First-principles data

Al2O5SrZn (C2) | MVS | electron effective mass m*: 0.40 m₀
B2MgS4 (I4/m) | M11-L | electron effective mass m*: 0.64 m₀
Ag2Cl6InNa (R3) | r2SCAN | electron effective mass m*: 0.42 m₀
As2Ga5P3 (R3m) | r2SCAN (remark: doubtful) | electron effective mass m*: 0.20 m₀
BeGe2MgP4 (I-4) | HSE06 (remark: doubtful) | electron effective mass m*: 0.44 m₀
GeLi2S4Zn (I-42m) | r²SCAN-L (remark: doubtful) | electron effective mass m*: 0.31 m₀
AuClCs3I2K (Pm) | r²SCAN+D4 | electron effective mass m*: 0.68 m₀
Zn2HfO4 (C2/m) | r²SCAN+D3(BJ)-ATM | electron effective mass m*: 0.36 m₀
AlAs2Ga2In2P3 (Cm) | PBEsol | electron effective mass m*: 0.07 m₀
InAlO3 (R-3) | LDA | electron effective mass m*: 0.30 m₀
BiMg2O6Sb (R-3) | PBEsol | electron effective mass m*: 0.38 m₀
AuBiO8W2 (P-1) | MGGAC (remark: doubtful) | electron effective mass m*: 1.44 m₀
Mg4S2SeTe (Pm) | PBEsol | electron effective mass m*: 0.22 m₀
Se8Sn3Zr (P-3m1) | PBEsol | electron effective mass m*: 0.44 m₀
CdHg2MgS4 (Pm) | SOGGA11 | electron effective mass m*: 0.20 m₀
AsBeNa (P4/nmm) | mBEEF (remark: doubtful) | electron effective mass m*: 0.38 m₀